First-principles data

Compound	Symmetry	Case	Theory	Relative energy of the α-NaFeO2-type form [meV per atom]
InCuTe2	I-42d	-	r²SCAN+rVV10	152
Al2GeTe	I-42d	-	r²SCAN+rVV10	215
CdSiP2	I-42d	-	r²SCAN+rVV10	289
SnCdP2 chalcopyrite	-	-	r2SCAN meta-GGA	213
CuAlTe2	I-42d	-	r²SCAN+rVV10	214
chalcopyrite SnCdSb2	-	type: NaFeO2	r2SCAN meta-GGA	133
Zn2PBr	I-42d	-	r2SCAN meta-GGA	234
chalcopyrite MgGeP2	-	type: NaFeO2	DFT-LDA	160
chalcopyrite LiInTe2	I-42d	-	r²SCAN+rVV10	86